First-principles data

thermal ALD of TiSi2 on Si-terminated C54-TiSi2(111) using a TiI4/Si2Cl6/H2 pulse sequence, doses: 10 Pa for 2 s then 100 Pa for 10 s then 100 Pa for 10 s, with 5 s purges
functional: a mean-field microkinetic model on optB88-vdW//rev-vdW-DF2 (worse than guessing on published processes)
remark: this model missed its lab check; saturation is unsure, as dense layers rebuild the surface; no growth of TiSi2; that may be false, as this functional puts deposition too far uphill
net growth per cycle (GPC) of Si at 100 °C: 0.00 atoms/nm²
net growth per cycle (GPC) of Ti at 100 °C: 0.00 atoms/nm²
net growth per cycle (GPC) of Si at 200 °C: 0.00 atoms/nm²
net growth per cycle (GPC) of Ti at 200 °C: 0.00 atoms/nm²
net growth per cycle (GPC) of Si at 400 °C: -0.11 atoms/nm²
net growth per cycle (GPC) of Ti at 400 °C: -0.056 atoms/nm²

thermal ALD of WSi2 on Si-terminated tetragonal WSi2(112) from WCl5, then SiH2Cl2, doses: 10 Pa for 2 s then 100 Pa for 10 s, with 5 s purges
functional: a mean-field microkinetic model on r2SCAN+rVV10//rev-vdW-DF2 (worse than guessing on published processes)
remark: this model missed its lab check; some by-products' volatility is assumed; saturation is unsure, as dense layers rebuild the surface; no growth of WSi2, with solid WCl2 favoured; that may be false, as this functional puts deposition too far uphill; not yet steady
net growth per cycle (GPC) of Si at 100 °C: -0.017 atoms/nm²
net growth per cycle (GPC) of W at 100 °C: 0.00 atoms/nm²

thermal ALD of TaSi2 on Si-terminated TaSi2(10-12) from Ta((CH3)3CN)(N(CH3)2)3, then SiH3CH3, doses: 10 Pa for 2 s then 100 Pa for 10 s, with 5 s purges
functional: a mean-field microkinetic model on r2SCAN+rVV10//rev-vdW-DF2 (worse than guessing on published processes)
remark: this model missed its lab check; growth from the precursor alone may be false; the model has no sink for the precursor's carbon, so any that stays limits growth; saturation is unsure, as dense layers rebuild the surface; no growth of TaSi2, with solid TaC favoured; that may be false, as this functional puts deposition too far uphill
net growth per cycle (GPC) of Si at 200 °C: 0.00 atoms/nm²
net growth per cycle (GPC) of Ta at 200 °C: 0.00 atoms/nm²

thermal ALD of TiSi on Si-terminated TiSi(210) (axes b < c < a) from TiCl4, then SiCl4, then H2, doses: 10 Pa for 2 s then 100 Pa for 10 s then 100 Pa for 10 s, with 5 s purges
functional: a mean-field microkinetic model on RPBE//rev-vdW-DF2 (worse than guessing on published processes)
remark: this model missed its lab check; etching; that may be false, as this functional puts deposition too far uphill
net growth per cycle (GPC) of Si at 400 °C: -1.0 atoms/nm²
net growth per cycle (GPC) of Ti at 400 °C: -1.0 atoms/nm²